Computed values

r2SCAN predicts that Te substituting for As in BeGeAs2 in I-42d (1 in 20) has a lattice parameter a of 5.427 Å, a unit-cell parameter c of 10.90 Å, a ⟨dNN⟩ (dopant site, 4-fold coordination) of 2.553 Å and a change in average atomic volume of 1.512 %. r2SCAN gives an Al-for-Zn substitution (Al_Zn) in CdHgZn2Te4 in Pmm2 (1 in 8) a lattice parameter a of 4.470 Å, a lattice parameter b of 8.932 Å, a unit-cell parameter c of 6.452 Å, a ⟨dNN⟩ (dopant site, 4-fold coordination) of 2.670 Å and a change in average atomic volume of 1.251 %. r2SCAN gives HfTa5W6 in C2/m a lattice parameter a of 7.937 Å, a lattice parameter b of 13.75 Å and a unit-cell parameter c of 4.583 Å. r2SCAN predicts that a P-for-Si substitution (P_Si) (next to 1 Si and 3 Sn) in Si2GeSn in R-3m (1 in 16) has a lattice parameter a of 4.089 Å, a unit-cell parameter c of 40.13 Å, a ⟨dNN⟩ (dopant site, 4-fold coordination) of 2.518 Å and a change in average atomic volume of -0.263 %. r2SCAN predicts that a Si-for-C substitution (Si_C) (site 1 of 2) in Hf8C4N in R-3m (1 in 8) has a lattice parameter a of 6.651 Å, a unit-cell parameter c of 15.90 Å, a ⟨dNN⟩ (dopant site, 6-fold coordination) of 2.486 Å and a change in average atomic volume of 4.196 %. r2SCAN+rVV10 gives an Al-for-B substitution (Al_B) in Tl3BS3 in P21/m (1 in 4) a lattice parameter a of 5.442 Å, a lattice parameter b of 9.893 Å, a unit-cell parameter c of 6.655 Å, a ⟨dNN⟩ (dopant site, 3-fold coordination) of 2.153 Å and a change in average atomic volume of 2.549 %. r2SCAN predicts that ZrCu5 in P6/mmm has a lattice parameter a of 4.824 Å and a unit-cell parameter c of 4.063 Å. r2SCAN gives an Ag-for-Ir substitution (Ag_Ir) in Zr3IrRhAuZn3 in P3 (1 in 6) a lattice parameter a of 7.284 Å, a unit-cell parameter c of 3.398 Å, a ⟨dNN⟩ (dopant site, 9-fold coordination) of 2.817 Å and a change in average atomic volume of 0.442 %. HSE06 gives Y substituting for Sc in a sheet of ScSe2 (1 in 12) a lattice parameter a of 3.894 Å, a lattice parameter b of 7.142 Å, a vertical height h between the lowest and highest atoms of 3.360 Å, a ⟨dNN⟩ (dopant site, 6-fold coordination) of 2.843 Å and an areal strain based on area per atom of 0.962 %. r2SCAN gives an Ag-for-Ni substitution (Ag_Ni) in Ta2NiAl3 in R-3m (1 in 4) a lattice parameter a of 5.104 Å, a unit-cell parameter c of 11.89 Å, a ⟨dNN⟩ (dopant site, 6-fold coordination) of 2.556 Å and a change in average atomic volume of 2.044 %. r2SCAN gives a Ge-for-As substitution (Ge_As) (site 2 of 3) in La2MnCo3As4 in P-4m2 (1 in 16) (remark: not the ground state) a lattice parameter a of 4.207 Å, a unit-cell parameter c of 9.943 Å, a ⟨dNN⟩ (dopant site, 4-fold coordination) of 2.375 Å and a change in average atomic volume of 0.066 %. HSE06 gives CaGa4O7 in C2/c a lattice parameter a of 13.14 Å, a lattice parameter b of 9.140 Å, a unit-cell parameter c of 5.624 Å and a conventional unit cell angle β of 104.7 °. r2SCAN gives Ti3ZnN in Cmcm a lattice parameter a of 3.063 Å, a lattice parameter b of 10.64 Å and a unit-cell parameter c of 8.290 Å. HSE06 predicts that K2HgGeSe4 in I-42m has a lattice parameter a of 8.122 Å, a unit-cell parameter c of 6.930 Å, a mass density of 4.848 g/cm3, an average nearest-neighbor distance of 2.673 Å and a minimum nearest-neighbour distance of 2.379 Å. r2SCAN predicts that Hf substituting for Ti in TiNb2Mo5 in I4/mmm (1 in 4) has a lattice parameter a of 6.387 Å, a unit-cell parameter c of 6.381 Å, a ⟨dNN⟩ (dopant site, 8-fold coordination) of 2.798 Å and a change in average atomic volume of 0.837 %. HSE06 gives GaTaO4 in I41md a lattice parameter a of 6.559 Å, a unit-cell parameter c of 6.046 Å, a mass density of 8.035 g/cm3, an average nearest-neighbor distance of 1.949 Å and a minimum nearest-neighbour distance of 1.922 Å. r2SCAN predicts that a Sb-for-Ge substitution (Sb_Ge) in GeO2 in I-4 (1 in 12) has a lattice parameter a of 8.912 Å, a unit-cell parameter c of 5.272 Å, a ⟨dNN⟩ (dopant site, 4-fold coordination) of 1.968 Å and a change in average atomic volume of 1.915 %. r2SCAN predicts that Si substituting for Al in Al2Te3 in I41md (1 in 12) has a lattice parameter a of 7.777 Å, a unit-cell parameter c of 11.83 Å, a ⟨dNN⟩ (dopant site, 4-fold coordination) of 2.664 Å and a change in average atomic volume of -0.429 %. r2SCAN gives a Cd-for-Pd substitution (Cd_Pd) in MnFe5Pd2 in Cmmm (1 in 8) a lattice parameter a of 8.367 Å, a lattice parameter b of 8.489 Å, a unit-cell parameter c of 3.000 Å, a ⟨dNN⟩ (dopant site, 14-fold coordination) of 2.781 Å and a change in average atomic volume of 0.858 %. r2SCAN gives W2IrRh5 in Amm2 a lattice parameter a of 4.353 Å, a lattice parameter b of 5.465 Å, a unit-cell parameter c of 9.488 Å, a mass density of 15.81 g/cm3, an average nearest-neighbor distance of 2.684 Å and a mean nearest-neighbour (NN) distance of tungsten for a coordination number of 12 of 2.712 Å. r2SCAN gives InGa6P5As2 in R3m a lattice parameter a of 3.937 Å and a unit-cell parameter c of 67.88 Å. r2SCAN predicts that a Zn-for-Ga substitution (Zn_Ga) (site 1 of 3) in Sr2Pd3AuGa4 in P-4m2 (1 in 16) has a lattice parameter a of 4.489 Å, a unit-cell parameter c of 10.09 Å, a ⟨dNN⟩ (dopant site, 4-fold coordination) of 2.590 Å and a change in average atomic volume of -0.021 %. PBEsol predicts that MnFe in R-3m has a lattice parameter a of 3.921 Å, a unit-cell parameter c of 4.800 Å, a mass density of 8.637 g/cm3, an average nearest-neighbor distance of 2.400 Å and a mean nearest-neighbour (NN) distance of manganese for a coordination number of 8 of 2.401 Å. PBEsol predicts that Ga substituting for Sn (site 1 of 3) in PdSn5 in Fmmm (1 in 20) has a lattice parameter a of 9.386 Å, a lattice parameter b of 9.381 Å, a unit-cell parameter c of 13.21 Å, a ⟨dNN⟩ (dopant site, 10-fold coordination) of 3.126 Å and a change in average atomic volume of -1.834 %.